DFT results

Calculations on an O atom (bonded to 1 Ga and 2 Zn; 3.42 Å from the defect) at interstitial H (charge -1; as a hydroxyl; nearest metals Zn at 2.4 Å, Ga at 2.6 Å, Zn at 2.6 Å, Ga at 2.6 Å and Zn at 3.0 Å) in amorphous Ga-Zn-O with Ga:Zn = 1:2 with HSE06 on r²SCAN geometries (remark: such values missed their lab check; a learned potential made the glass; metals trap two of the electrons, and in HSE06 such forms are almost never as stable as charge +1) yield a C_Q(¹⁷O) of 4.03 MHz. Calculations on an O atom (bonded to 3 In and 1 Zn; 3.96 Å from the defect) at an O vacancy with one H 2.1 Å away (charge -1; as H on metal; the missing O was bonded to 3 In and 1 Zn; the metals nearest to the vacant site are In at 1.6 Å, In at 1.8 Å, Zn at 2.4 Å, In at 2.8 Å and In at 3.5 Å) in amorphous In-Ga-Zn oxide (In:Ga:Zn = 10:1:1) with LAK on r²SCAN geometries (remark: such values missed their lab check; a learned potential made the glass; it may ionize in a larger cell; metals trap two of the electrons, and in HSE06 such forms are almost never as stable as charge +1; the sign means little, as η is near 1) yield a C_Q(¹⁷O) of 1.47 MHz. With r2SCAN meta-GGA, we obtain for an O atom (bonded to 2 Ga and 2 Zn; 3.80 Å from the defect) at an O vacancy (charge +2; the missing O was bonded to 2 Ga and 1 Zn; nearest metals Zn at 1.9 Å, Ga at 2.5 Å, Ga at 2.8 Å, Ga at 2.8 Å and Ga at 3.2 Å) in amorphous Ga-Zn-O with Ga:Zn = 2:1 (remark: such values missed their lab check; a learned potential made the glass) a C_Q(¹⁷O) of 1.76 MHz and a quadrupolar asymmetry of 0.37. Calculations on an O atom (bonded to 2 In and 1 Ga at 1.84 to 2.11 Å) in amorphous In-Ga-O with In:Ga = 1:1 (non-defective cell, melt-quench realization 7) with HSE06 on r²SCAN geometries (remark: such values missed their lab check; a learned potential made the glass) yield a C_Q(¹⁷O) of 4.36 MHz. With r2SCAN meta-GGA, we obtain for an O atom (bonded to 2 In and 2 Zn at 2.01 to 2.28 Å) in amorphous In-Zn-O with In:Zn = 2:1 (non-defective cell, melt-quench realization 6) (remark: such values missed their lab check; a learned potential made the glass) a C_Q(¹⁷O) of 1.86 MHz and a quadrupolar asymmetry of 0.50. With HSE06 on r²SCAN geometries, we obtain for an O atom (bonded to 3 In; to 4 In without the defect; 2.68 Å from the defect) at an O vacancy holding one H (charge -1; as H on metal; the missing O was bonded to 2 In and 2 Zn; nearest metals Zn at 1.7 Å, In at 2.2 Å, Zn at 2.3 Å, In at 2.6 Å and Zn at 3.7 Å) in amorphous mixed oxide of indium, gallium and zinc in the atomic proportions 3:1:1 (remark: such values missed their lab check; a learned potential made the glass; it may ionize in a larger cell; metals trap two of the electrons, and in HSE06 such forms are almost never as stable as charge +1) a C_Q(¹⁷O) of 6.21 MHz. Calculations on an O atom (bonded to 1 In and 2 Ga; 2.71 Å from the defect) at an O vacancy with one H 3.0 Å away (charge -1; as H on metal; the missing O was bonded to 2 Ga and 1 Zn; the metals nearest to the vacant site are Zn at 1.8 Å, In at 2.0 Å, In at 2.5 Å, Ga at 3.3 Å and Ga at 3.5 Å) in amorphous In-Ga-Zn oxide (In:Ga:Zn = 2:3:1) with HSE06 on r²SCAN geometries (remark: such values missed their lab check; a learned potential made the glass; metals trap two of the electrons, and in HSE06 such forms are almost never as stable as charge +1; includes a lasting rearrangement of the glass) yield a C_Q(¹⁷O) of 4.94 MHz. With r2SCAN meta-GGA, we obtain for an O atom (bonded to 2 Ga and 1 Zn at 1.84 to 1.93 Å) in amorphous In-Ga-Zn oxide (In:Ga:Zn = 2:1:2) (defect-free, quenched sample 6) (remark: such values missed their lab check; a learned potential made the glass) a C_Q(¹⁷O) of 4.69 MHz and a quadrupolar asymmetry of 0.42. With HSE06 on r²SCAN geometries, we obtain for an O atom (bonded to 1 In and 2 Ga; 3.88 Å from the defect) at interstitial H (charge -1; as a hydroxyl; nearest metals Ga at 2.3 Å, Ga at 2.4 Å, Ga at 2.6 Å, Ga at 2.7 Å and Ga at 2.8 Å) in amorphous mixed oxide of indium, gallium and zinc in the atomic proportions 1:4:1 (remark: such values missed their lab check; a learned potential made the glass; metals trap two of the electrons, and in HSE06 such forms are almost never as stable as charge +1; includes a lasting rearrangement of the glass) a C_Q(¹⁷O) of 5.00 MHz. Calculations on an O atom (bonded to 3 In and 1 Zn; 3.34 Å from the defect) at an O vacancy (charge +2; the missing O was bonded to 4 In; nearest metals In at 2.0 Å, In at 2.3 Å, In at 2.5 Å, In at 2.6 Å and In at 3.1 Å) in amorphous mixed oxide of indium, gallium and zinc in the atomic proportions 4:1:1 with HSE06 on r²SCAN geometries (remark: such values missed their lab check; a learned potential made the glass; includes a lasting rearrangement of the glass) yield a C_Q(¹⁷O) of 1.31 MHz. With LAK on r²SCAN geometries, we obtain for an O atom (bonded to 3 In and 1 Ga; 3.60 Å from the defect) at an O vacancy holding two H (charge 0; as two H on metals; the missing O was bonded to 3 In and 1 Ga; nearest metals Ga at 2.1 Å, In at 2.2 Å, In at 2.2 Å, In at 2.3 Å and In at 3.6 Å) in amorphous In-Ga-O with In:Ga = 3:1 (remark: such values missed their lab check; a learned potential made the glass) a C_Q(¹⁷O) of -2.94 MHz. With r2SCAN meta-GGA, we obtain for an O atom (bonded to 1 In and 3 Ga; 2.51 Å from the defect) at an O vacancy (charge +2; the missing O was bonded to 2 In and 2 Ga; nearest metals In at 2.0 Å, Ga at 2.3 Å, Ga at 2.4 Å, In at 2.5 Å and In at 3.5 Å) in amorphous In-Ga-O with In:Ga = 1:2 (remark: such values missed their lab check; a learned potential made the glass) a C_Q(¹⁷O) of -2.19 MHz and a quadrupolar asymmetry of 0.71. Calculations on an O atom (bonded to 3 Ga and 1 Zn; 2.73 Å from the defect) at interstitial H (charge -1; as H on metal; nearest metals Ga at 1.7 Å, Ga at 1.9 Å, Ga at 2.7 Å, Ga at 3.3 Å and Ga at 3.4 Å) in amorphous Ga-Zn-O with Ga:Zn = 5:1 with HSE06 on r²SCAN geometries (remark: such values missed their lab check; a learned potential made the glass; usually not the lowest form at this charge) yield a C_Q(¹⁷O) of 3.54 MHz. Calculations on an O atom (bonded to 2 Ga and 2 Zn; 2.76 Å from the defect) at interstitial H (charge +1; as a hydroxyl; nearest metals In at 2.5 Å, Zn at 2.5 Å, Zn at 2.5 Å, Ga at 2.8 Å and Zn at 3.1 Å) in am-InGaZnO4 with HSE06 on r²SCAN geometries (remark: such values missed their lab check; a learned potential made the glass) yield a C_Q(¹⁷O) of 2.33 MHz. With r2SCAN meta-GGA, we obtain for an O atom (bonded to 3 In and 1 Ga; to 4 In without the defect; 1.91 Å from the defect) at an O vacancy (charge +2; the missing O was bonded to 1 In and 2 Ga; nearest metals In at 2.3 Å, Ga at 2.3 Å, Ga at 2.4 Å, In at 2.9 Å and In at 3.4 Å) in amorphous mixed oxide of indium, gallium and zinc in the atomic proportions 3:2:1 (remark: such values missed their lab check; a learned potential made the glass; includes a lasting rearrangement of the glass) a C_Q(¹⁷O) of -2.52 MHz and a quadrupolar asymmetry of 0.74. Calculations on an O atom (bonded to 3 In and 1 Zn at 1.92 to 2.44 Å) in amorphous In-Zn-O with In:Zn = 5:1 (non-defective cell, melt-quench realization 7) with r2SCAN meta-GGA (remark: such values missed their lab check; a learned potential made the glass) yield a C_Q(¹⁷O) of 2.87 MHz and a quadrupolar asymmetry of 0.52. With LAK on r²SCAN geometries, we obtain for an O atom (bonded to 2 In and 2 Zn; 3.10 Å from the defect) at an O vacancy (charge 0; the missing O was bonded to 1 Ga and 2 Zn; nearest metals Ga at 1.5 Å, Zn at 1.7 Å, Zn at 2.2 Å, Zn at 3.1 Å and Zn at 3.2 Å) in amorphous mixed oxide of indium, gallium and zinc in the atomic proportions 1:1:4 (remark: such values missed their lab check; a learned potential made the glass) a C_Q(¹⁷O) of 1.72 MHz. Calculations on an O atom (bonded to 2 Ga and 2 Zn at 1.88 to 2.03 Å) in amorphous Ga-Zn-O with Ga:Zn = 1:1 (non-defective cell, melt-quench realization 3) with r2SCAN meta-GGA (remark: such values missed their lab check; a learned potential made the glass) yield a C_Q(¹⁷O) of 1.48 MHz and a quadrupolar asymmetry of 0.62. With HSE06 on r²SCAN geometries, we obtain for an O atom (bonded to 1 In and 2 Zn; 2.83 Å from the defect) at an O vacancy holding one H (charge +1; as H on metal; the missing O was bonded to 2 Ga and 1 Zn; nearest metals Ga at 1.7 Å, Zn at 2.1 Å, Ga at 2.4 Å, Zn at 3.5 Å and Zn at 3.6 Å) in amorphous mixed oxide of indium, gallium and zinc in the atomic proportions 1:1:2 (remark: such values missed their lab check; a learned potential made the glass) a C_Q(¹⁷O) of 3.69 MHz. With HSE06 on r²SCAN geometries, we obtain for an O atom (bonded to 1 In and 3 Zn at 1.93 to 2.12 Å) in amorphous mixed oxide of indium, gallium and zinc in the atomic proportions 2:1:3 (non-defective cell, melt-quench realization 6) (remark: such values missed their lab check; a learned potential made the glass) a C_Q(¹⁷O) of 1.11 MHz. With HSE06 on r²SCAN geometries, we obtain for an O atom (neighbours Zn at 1.94 Å (which has 5 O), Zn at 1.97 Å (4 O), Zn at 1.97 Å (5 O), Zn at 2.02 Å (4 O); 2.39 Å from the defect) at interstitial H (charge -1; as H on metal; nearest metals Zn at 1.7 Å, Zn at 1.7 Å, Zn at 2.6 Å, Zn at 2.7 Å and Zn at 2.9 Å) in amorphous In-Zn oxide (In:Zn = 1:2) (remark: such values missed their lab check; a learned potential made the glass; usually not the lowest form at this charge; includes a lasting rearrangement of the glass) a C_Q(¹⁷O) of 2.16 MHz and a quadrupolar asymmetry of 0.48. Calculations on an O atom (bonded to 4 Zn at 1.94 to 2.05 Å) in amorphous In-Zn-O with In:Zn = 1:5 (non-defective cell, melt-quench realization 4) with HSE06 on r²SCAN geometries (remark: such values missed their lab check; a learned potential made the glass) yield a C_Q(¹⁷O) of 4.44 MHz. With HSE06 on r²SCAN geometries, we obtain for an O atom (bonded to 1 Ga and 2 Zn; 2.72 Å from the defect) at an O vacancy (charge 0; the missing O was bonded to 1 Ga and 3 Zn; nearest metals Zn at 1.4 Å, Zn at 1.8 Å, Zn at 1.9 Å, Ga at 3.0 Å and Zn at 3.4 Å) in amorphous Ga-Zn-O with Ga:Zn = 1:5 (remark: such values missed their lab check; a learned potential made the glass; includes a lasting rearrangement of the glass) a C_Q(¹⁷O) of 3.34 MHz. With HSE06 on r²SCAN geometries, we obtain for an O atom (bonded to 4 Zn at 1.95 to 2.02 Å) in amorphous In-Zn oxide (In:Zn = 1:3) (defect-free, quenched sample 5) (remark: such values missed their lab check; a learned potential made the glass) a C_Q(¹⁷O) of -2.37 MHz. With HSE06 on r²SCAN geometries, we obtain for an O atom (bonded to 3 Ga; 2.78 Å from the defect) at an O vacancy (charge 0; the missing O was bonded to 3 Ga; nearest metals Ga at 1.4 Å, Ga at 1.8 Å, Ga at 2.2 Å, Ga at 2.8 Å and Ga at 3.0 Å) in amorphous Ga2O3 (remark: such values missed their lab check; a learned potential made the glass) a C_Q(¹⁷O) of 5.25 MHz. Calculations on an O atom (bonded to 3 Ga; 2.75 Å from the defect) at interstitial H (charge -1; as a hydroxyl; nearest metals Ga at 2.3 Å, Ga at 2.5 Å, Ga at 2.6 Å, Ga at 2.7 Å and Ga at 2.9 Å) in amorphous In-Ga-O with In:Ga = 1:5 with r2SCAN meta-GGA (remark: such values missed their lab check; a learned potential made the glass; metals trap two of the electrons, and in HSE06 such forms are almost never as stable as charge +1; includes a lasting rearrangement of the glass) yield a C_Q(¹⁷O) of 6.60 MHz and a quadrupolar asymmetry of 0.20. With HSE06 on r²SCAN geometries, we obtain for an O atom (bonded to 2 In and 2 Ga; 2.64 Å from the defect) at an O vacancy holding one H (charge +1; as H on metal; the missing O was bonded to 2 In and 2 Ga; nearest metals Ga at 2.0 Å, In at 2.0 Å, In at 2.2 Å, Ga at 2.5 Å and Ga at 3.7 Å) in amorphous In-Ga-O with In:Ga = 2:1 (remark: such values missed their lab check; a learned potential made the glass) a C_Q(¹⁷O) of -2.44 MHz. Calculations on an O atom (bonded to 1 In, 1 Ga and 2 Zn at 1.91 to 2.24 Å) in amorphous mixed oxide of indium, gallium and zinc in the atomic proportions 1:3:6 (non-defective cell, melt-quench realization 5) with r2SCAN meta-GGA (remark: such values missed their lab check; a learned potential made the glass) yield a C_Q(¹⁷O) of -3.99 MHz and a quadrupolar asymmetry of 0.64. Calculations on an O atom (bonded to 3 In; to 4 In without the defect; 2.60 Å from the defect) at two interstitial H from a split H2 (charge 0; as one H on metal and a hydroxyl; the metals nearest to either H are In at 1.7 Å, In at 2.7 Å, In at 2.8 Å, In at 2.9 Å and In at 3.2 Å) in am-In2O3 with LAK on r²SCAN geometries (remark: such values missed their lab check; a learned potential made the glass; includes a lasting rearrangement of the glass) yield a C_Q(¹⁷O) of -2.89 MHz. With r2SCAN meta-GGA, we obtain for an O atom (bonded to 1 In, 1 Ga and 1 Zn; to 2 In and 1 Ga without the defect; 2.75 Å from the defect) at an O vacancy with two H 2.2 and 4.7 Å away (charge +2; as one H on metal and a hydroxyl; the missing O was bonded to 2 In, 1 Ga and 1 Zn; the metals nearest to the vacant site are Zn at 2.0 Å, Ga at 2.1 Å, In at 2.5 Å, In at 2.9 Å and Ga at 3.2 Å) in amorphous mixed oxide of indium, gallium and zinc in the atomic proportions 1:2:1 (remark: such values missed their lab check; a learned potential made the glass) a C_Q(¹⁷O) of 3.55 MHz and a quadrupolar asymmetry of 0.38.